Al in Fm-3m, pair of substitutional cobalt (replacing aluminum) and interstitial nitrogen atoms, 108-site supercell, pair separation 4.30 Å, 1 common host neighbor, N coordinated by 4 Al
functional: r2SCAN
remark: not checked against measurements; may not be converged with the k-mesh
E_b (positive if bound): 0.022 eV